Q: What does GGA-PBEsol give for Zr2TiNbSb2 [P-4m2]?
A: The calculated density is 7.78 g/cm³ and the total density of states (TDOS) at EF is 0.63 per eV per atom.

Task: estimate the r2SCAN+rVV10 result for RbInO2 [R-3m].
Answer: calculated density 6.29 g/cm³, energy relative to competing phases -70 meV atom⁻¹ and cohesive energy Ec 4.08 eV/atom

Q: What does r²SCAN give for LaY3I2O12Cl2 [P21212]?
A: The calculated density is 5.18 g/cm³, the energy relative to competing phases is 46 meV atom⁻¹ and the cohesive energy Ec is 4.92 eV/atom.

Task: estimate the r2SCAN+rVV10 result for RbNaO [P4/nmm].
Answer: calculated density 3.96 g/cm³, energy relative to competing phases -17 meV atom⁻¹ and cohesive energy Ec 2.87 eV/atom

Q: What does r²SCAN give for AgReO4 [I41/a]?
A: The calculated density is 7.13 g/cm³, the energy relative to competing phases is -147 meV atom⁻¹ and the cohesive energy Ec is 5.04 eV/atom.
In the lab, it shows a density of 6.933 g/cm³.

Q: What does r²SCAN give for Rb2Ca2Si3O9 [Pc]?
A: The calculated density is 3.08 g/cm³, the energy relative to competing phases is -11 meV atom⁻¹ and the cohesive energy Ec is 5.83 eV/atom.

Q: What does r2SCAN+rVV10 give for La2CoBe3 [Pmm2]?
A: The calculated density is 5.35 g/cm³, the cohesive energy Ec is 3.99 eV/atom and the total density of states (TDOS) at EF is 0.844 per eV per atom.

Q: What does r²SCAN give for TlGeBr3 [R3c]?
A: The calculated density is 4.79 g/cm³, the energy relative to competing phases is 19 meV atom⁻¹ and the cohesive energy Ec is 2.74 eV/atom.

Task: estimate the r2SCAN+rVV10 result for Cs3AuO [Pm-3m].
Answer: calculated density 5.45 g/cm³, energy relative to competing phases 90 meV atom⁻¹ and cohesive energy Ec 2.58 eV/atom

Task: estimate the r2SCAN+rVV10 result for Bi4Ga2Se9 [C2/m].
Answer: calculated density 6.50 g/cm³, energy relative to competing phases 38 meV atom⁻¹ and cohesive energy Ec 3.19 eV/atom

Task: estimate the r2SCAN+rVV10 result for TlAuSe [P4/nmm].
Answer: calculated density 10.96 g/cm³, energy relative to competing phases 187 meV atom⁻¹ and cohesive energy Ec 3.06 eV/atom

Task: estimate the r2SCAN+D4 result for LaI3 [Cmcm].
Answer: calculated density 5.39 g/cm³ and energy relative to competing phases -183 meV atom⁻¹
Experiment gives LaI3 (Cmcm) a density of 5.6 g/cm³ (orthorhombic, 298 K).

Task: estimate the r²SCAN result for ZrBeC [P-6m2].
Answer: calculated density 5.97 g/cm³, energy relative to competing phases 39 meV atom⁻¹, cohesive energy Ec 6.37 eV/atom and total density of states (TDOS) at EF 0.05 per eV per atom

Q: What does r²SCAN give for LaScBe4C4 [P4/mmm]?
A: The calculated density is 4.72 g/cm³, the cohesive energy Ec is 5.66 eV/atom and the total density of states (TDOS) at EF is 0.288 per eV per atom.

Task: estimate the r2SCAN+rVV10 result for BaZn4As2 [Cmmm].
Answer: calculated density 6.50 g/cm³, energy relative to competing phases 137 meV atom⁻¹, cohesive energy Ec 2.62 eV/atom and total density of states (TDOS) at EF 0.22 per eV per atom

Task: estimate the r²SCAN result for Li6BeO4 [P42/nmc].
Answer: calculated density 2.23 g/cm³, energy relative to competing phases 24 meV atom⁻¹ and cohesive energy Ec 4.38 eV/atom